Simulation summary

| Crystal | Space group | Theory | Remark | Formation energy from the elements [eV per atom] |
|---|---|---|---|---|
| Cu₂RhBa₂ | R3̄m | DFT-LDA | doubtful: it includes the strain energy of another functional's geometry | -0.03 |